compound, case, method, remark, result
a-Si3N4 with an areal density of 4.3 per nm² for NH2 and 4.3 per nm² for NH, "reaction WF6 → WF5* + F* (opening one of the surface's Si-N bonds), A = 1.16 nm², P = 10 Pa", transition-state theory on rev-vdW-DF2//r²SCAN+rVV10, this method missed its lab check on sticking probabilities; a higher saddle may lie on the way; an unconfirmed saddle; its edge-sharing tetrahedra may be unusually reactive; one patch of a glass that a learned potential made; the adsorbed molecule has a nearly broken bond; the slab has a lower form; with estimated vibrations, "Arrhenius activation energy of the reaction from the adsorbed state (250 °C) 0.72 eV; log10 of the rate constant of the reaction from the adsorbed state in s⁻¹ (250 °C) 9.0; log10 of the forward rate per site in s⁻¹, ignoring the reverse reaction (250 °C) 2.9"
amorphous SiO2 surface with an OH density of 4.1 nm⁻², "reaction O-H* + InMe3 → O-InMe2* + CH4 (InMe3 = trimethylindium) at a full inhibitor layer of (dimethylamino)trimethylsilane (bound by SiMe3(NMe2) + H* → SiC3H9* + C2H7N; 2.8 per nm²), less one molecule per cell,, A = 1.45 nm², P = 10 Pa", transition-state theory on rev-vdW-DF2//r²SCAN+rVV10, not checked against measurements; one patch of a glass that a learned potential made; the slab has a lower form; with estimated vibrations, Arrhenius activation energy of the reaction from the adsorbed state (250 °C) 0.72 eV; log10 of the rate constant of the reaction from the adsorbed state in s⁻¹ (250 °C) 6.2; log10 of the reverse rate constant in s⁻¹ (250 °C) -5.7; Arrhenius activation energy of desorption of the gaseous product (250 °C) 0.11 eV; log10 of the rate constant of desorption of the gaseous product in s⁻¹ (250 °C) 12.2; log10 of the reaction probability per collision (250 °C) -8.0